B substituting for Ru in amorphous Ru50Ti50, averaged over sites
functional: PBEsol on r2SCAN geometries
remark: not checked against measurements; a learned potential made the glass; the glass settled further at some sites
E_sub with μ_B and μ_Ru set to the bulk elements: 0.45 eV

Cu in place of one Ru atom 4.4 Å below the Ru(10-11) surface
functional: rev-vdW-DF2
remark: this method missed its lab check on pure metals
substitution energy E_sub (Cu on the Ru site, elemental solid reference states): 0.89 eV

Pt on Ta's site in amorphous Ru37Ta37N26, mean over sites
functional: PBEsol on r2SCAN geometries
remark: not checked against measurements; a learned potential made the glass; only 2 sites gave a value
E_sub with μ_Pt and μ_Ta set to the bulk elements: 1.95 eV

iridium replacing one titanium atom 1.3 Å below the silicon-terminated (021) face of C49-TiSi2, a<c<b cell choice
functional: RPBE on rescaled rev-vdW-DF2 geometries
remark: the same calculation in rev-vdW-DF2 missed its lab check on pure metals; the real surface would probably be partly covered by its own adatoms
substitution energy E_sub (Ir on the Ti site, elemental solid reference states): 1.13 eV
segregation energy ΔE_seg referenced to a like site 4.5 Å beneath the surface (negative values favour this site): -0.90 eV